monoclinic LaY3Ni4O10 in Pm, no. 6 / hybrid DFT (HSE06) / V/N 12 Å³/atom
tetragonal Ta5Te4 in I4/m, no. 87 / HSE12s / V/N 21 Å³/atom